{"compound": "LaAuIn", "space_group": "P-62m", "system": "r2SCAN-relaxed structure", "method": "HSE06 + Boltzmann transport with a constant mean free path", "remark": "the same calculation in r2SCAN missed its lab check; so anisotropic that a polycrystal's value can lie far from the mean", "apparent carrier concentration from the magnitude of the mean Hall coefficient at 295 K [×10²² cm⁻³]": 0.818, "295 K Hall mobility per nm of MFP [cm²/(V s)]": 2.85}
{"compound": "LaF₃ (0001) surface", "system": "reaction La* + F* + Sn(acac)2(g) → La(acac)* + SnF(acac)(g) at a top La atom (originally bonded to 9 F), 1.33 nm^2 surface supercell", "method": "r²SCAN+rVV10", "remark": "not checked against measurements", "reaction energy for uptake of the ligand [eV]": -0.25}
{"compound": "adsorbed AlH₂(acac) on the iridium (111) surface", "system": "acac: acetylacetonate", "method": "RPBE//rev-vdW-DF2", "remark": "the same calculation in rev-vdW-DF2 missed its lab check on binding energies; a bond is so stretched that an adsorbate may be little more than its pieces", "G_ads (harmonic), 10 Pa, 200 °C [eV]": -1.33, "G_ads (harmonic), 10 Pa, 300 °C [eV]": -1.05, "G_ads (harmonic), 10 Pa, 400 °C [eV]": -0.78}
{"compound": "YAG (yttrium aluminum garnet)", "space_group": "Ia-3d", "system": "B dopant on an O site", "method": "DFT (r2SCAN)", "remark": "the spin is unsure", "unpaired electron count at charge -2": 1}
{"compound": "antipolar Pbca-ZrO₂ with 6.25% of the host cations replaced by gadolinium and 6.25% by tantalum", "system": "stress-free, Zr₂₈Gd₂Ta₂O₆₄ SQS supercell, one configuration", "method": "DFT (LDA)", "remark": "not checked against measurements", "shortest edge length of the pseudo-cubic unit cell [angstrom]": 5.000, "intermediate pseudo-cubic cell parameter [angstrom]": 5.043, "pseudocubic long-axis length [angstrom]": 5.216}
{"compound": "4H-carborundum", "system": "Ca dopant on a C site, 4H polytype, hexagonal (h) C site, charge -1, 1 unpaired electron, Ca relaxed off the site", "method": "r²SCAN + T-matrix", "remark": "not checked against measurements; the defect's scattering is probably a little low; a weak resonance can come from the cell's size; leaves out scattering by the defect's spin or reorientation; rough, as an atom is too loosely held to be harmonic; its structure depends on the supercell's size", "resonance frequency for phonon scattering [THz]": 2.0}
{"compound": "amorphous mixed oxide of indium, gallium and zinc in the atomic proportions 1:2:1", "system": "O atom (bonded to 2 Ga and 1 Zn at 1.85 to 1.96 Å), no defects, quench #3", "method": "LAK on r²SCAN geometries", "remark": "such values missed their lab check; a learned potential made the glass", "¹⁷O quadrupolar coupling constant C_Q [MHz]": 5.79}
{"compound": "baddeleyite-type hafnium dioxide", "system": "H–H complex (Hᵢ–Hᵢ), total magnetic moment 0 μB for q = 0 and 1 μB for q = -1", "method": "DFT (r2SCAN)", "remark": "one charge is never the lowest (negative U); one vibration describes it poorly; one charge would lose its carrier to a band; such values missed their lab check", "S (q = 0, from the q = -1 geometry)": 16, "effective vibrational quantum ħΩ at charge 0 along the generalized coordinate Q between charge states 0 and -1 [meV]": 90, "effective vibrational quantum ħΩ at charge -1 along the generalized coordinate Q between charge states 0 and -1 [meV]": 70}
{"compound": "CH₂C(O)CCHCHC(ads) on Rh(211)", "method": "RPBE//rev-vdW-DF2", "remark": "the same calculation in rev-vdW-DF2 missed its lab check", "energy of formation from CH₄(g), H₂O(g) and H₂(g) [eV]": 8.11}
{"compound": "amorphous InGaZnO4 with 6.9 OH per nm²", "system": "C atom (in C2H6Al; bonded to 3 H and Al; one of 2 alike) of reacted AlMe3 (split into C2H6Al (on O) and CH3 (on Ga)), coverage 0.86 per nm²", "method": "r²SCAN ΔSCF on r²SCAN+rVV10 geometries", "remark": "its lab check passed, but had no case like this; one small patch, and a learned potential made the glass; the surface is metastable, as it has a lower form; other products may be lower", "C 1s XPS binding energy referred to the vacuum level of the surface before adsorption and calibrated to a single measured peak [eV]": 288.19}
{"compound": "unsupported 6-cation-layer Hf₀.₅Zr₀.₅O₂ (112) slab cleaved from the tetragonal P42/nmc phase", "system": "Miller indices referred to a 3.6 × 3.6 × 5.2 Å cell, alternating Hf and Zr planes, clean surface", "method": "one-shot HSE06 on r²SCAN+rVV10 orbitals and geometries", "remark": "not checked against measurements", "polymorph energy of the bulk from which the slab was cut, measured from the monoclinic (P21/c) bulk [meV per cation]": 125.9}
{"compound": "perovskite-phase TbScO₃", "system": "Pnma phase, no external stress, a ≤ b ≤ c in pseudocubic notation", "method": "DFT (LDA)", "remark": "the same calculation in r2SCAN+rVV10 missed its lab check", "frequency of the a-polarised soft phonon [cm-1]": 131, "ω_soft (E ∥ b) [cm-1]": 174, "frequency of the soft mode polarized along c [cm-1]": 174, "soft-mode dielectric strength normalised to the sum over all polar phonons (E ∥ a)": 0.62, "proportion of the ionic dielectric response along b arising from the soft phonon": 0.28, "proportion of the ionic dielectric response along c arising from the soft phonon": 0.28}
{"compound": "clean Ru(0001) surface", "system": "C atom (in CH3; bonded to 3 H, and to 3 Ru of the surface) of reacted HfCp2Me2 (split into C11H13Hf (on Ru) and CH3 (on Ru)), adsorption density 0.99 nm⁻²", "method": "PBEsol ΔSCF on r²SCAN+rVV10 geometries", "remark": "its lab check passed, but had no case like this; other products may be lower", "C 1s core-electron binding energy (CEBE) from EF on a scale anchored to one measured line [eV]": 284.37}
{"compound": "organosilicate glass (SiCOH) with one methyl group to each Si (modelled as Si22C22O33H66)", "system": "reaction Si-O + HBr → Si-Br + H-O of one molecule with one Si-O bond, at one 1.64 Å bond picked for a low transition state, with the attacked Si bonded to O at 1.62, O at 1.64, O at 1.65 and C at 1.84 Å, and the leaving O to 2 Si at an angle of 127° to the bond", "method": "PBE0-D3(BJ) on r²SCAN+rVV10 geometries", "remark": "barely checked against measurements; the glass is a bond-switching model; probably about 0.2 eV too low, to judge by coupled cluster on molecules", "TS energy (relative to the isolated molecule and bare glass) [eV]": 0.72, "activation energy Ea from the lowest-energy pre-reaction state at the bond [eV]": 1.23}
{"compound": "Σ11 (332)[1-10] symmetric tilt grain boundary in diamond-cubic C", "method": "hybrid DFT (HSE06)", "remark": "not checked against measurements", "grain boundary energy per unit area [J m⁻²]": 2.403}
{"compound": "the aqueous cleavage of the Ge-O bond of Ge(OH)3-OSiH3 (a cluster model of SiGe's oxide) by H2PO4⁻", "system": "3 further explicit waters, etchant at 1 mol/L, associative path", "method": "LC-ωPBE-D3(BJ)/SMD//B3LYP-D4", "remark": "this method missed its lab check; the change with temperature is unreliable", "log10 of the Eyring rate constant per bond (s⁻¹) at 80 °C and 1 M etchant": 6.7, "log10 of the Eyring rate constant per bond (s⁻¹) at 160 °C and 1 M etchant": 5.9}
{"compound": "amorphous In-Ga-Zn oxide (In:Ga:Zn = 1:3:6)", "system": "O atom (neighbours Zn at 1.92 Å (which has 4 O), Zn at 2.00 Å (5 O), In at 2.02 Å (4 O); 2.41 Å from the defect) at an O vacancy holding one H (charge -1; as H on metal; the missing O was bonded to 1 Ga and 2 Zn; nearest metals Ga at 1.5 Å, Zn at 1.7 Å, Zn at 1.8 Å, Zn at 2.7 Å and Ga at 3.3 Å)", "method": "LAK on r²SCAN geometries", "remark": "such values missed their lab check; a learned potential made the glass; metals trap two of the electrons, and in HSE06 such forms are almost never as stable as charge +1", "¹⁷O quadrupolar coupling constant C_Q [MHz]": -4.69, "EFG asymmetry parameter η": 0.78}
{"compound": "gas-phase dissociative ionization e⁻ + MeOCH2CH2OMe → CH3OCHCH2OCH3⁺ + H + 2 e⁻", "system": "parent molecule: 1,2-dimethoxyethane", "method": "B2GP-PLYP-D3(BJ)//ωB97X-D3(BJ)", "remark": "this method's mean absolute error is over its lab check's limit", "0 K thermochemical limit for the reaction [eV]": 10.24}
{"compound": "diffusion of the Co self-interstitial along the coincidence interface of B20 CoSi(001) with bcc Ta(110)", "system": "CSL-type match of 6:15 surface cells, in-plane rotation 1°, Ta strain 2.7% and -3.2%", "method": "RPBE", "remark": "the same calculation in r2SCAN missed its lab check; an idealized interface; not relaxed in its magnetic state; the interface was relaxed in a higher electronic state", "E_seg relative to the same defect in bulk CoSi (negative = bound) [eV]": -4.02}
{"compound": "ruthenium monoaluminide", "space_group": "Pm-3m", "system": "atomic site-swapping disorder, LRO parameter 0.91, ordered = 1, random = 0, no phonons, orientation-averaged", "method": "r²SCAN + Kubo-Greenwood on PBEsol geometries", "remark": "not checked against measurements; run without spin, though such a defect may be magnetic", "ρ_res [uOhm cm]": 48.7}
{"compound": "gaseous NiPr", "system": "name: isopropylnitrene", "method": "binary-encounter-Bethe (BEB) theory on Hartree-Fock orbitals with an ωB97M-V threshold", "remark": "not checked against measurements", "total ionization cross section at an incident electron energy of 100 eV [Å²]": 9.25, "total ionization cross section at an incident electron energy of 200 eV [Å²]": 7.46, "total ionization cross section at an incident electron energy of 500 eV [Å²]": 4.42, "total ionization cross section at an incident electron energy of 1000 eV [Å²]": 2.69}
{"compound": "Co-segregated Ru(0001)/3C-SiC(111) coincidence interface, Si-terminated", "system": "Γ = 1/0.76 atoms/nm², 4:3 interface supercell, twisted by 30°, SiC lattice strained 1.4% and 1.4%", "method": "RPBE", "remark": "not checked against measurements; an idealized interface, with no sites tried inside the SiC", "lowest segregation energy, referenced to a substitutional site in bulk Ru (negative values favour segregation) [eV]": -0.26}
{"compound": "Si2Cl6 adsorbed on Si-terminated TiSi(210) (axes b < c < a)", "method": "rev-vdW-DF2", "remark": "this method missed its lab check on binding energies", "G_ads (harmonic), 10 Pa, 200 °C [eV]": 0.35, "G_ads (harmonic), 10 Pa, 300 °C [eV]": 0.62, "G_ads (harmonic), 10 Pa, 400 °C [eV]": 0.88}
{"compound": "MgF₂ (110) surface", "system": "reaction Mg* + DME(g) → Mg(DME)* (DME = 1,2-dimethoxyethane) at a top Mg atom (originally bonded to 5 F), 1.58 nm^2 surface supercell", "method": "HSE06-D3(BJ)//r²SCAN+rVV10", "remark": "not checked against measurements", "reaction energy for uptake of the ligand [eV]": -1.98}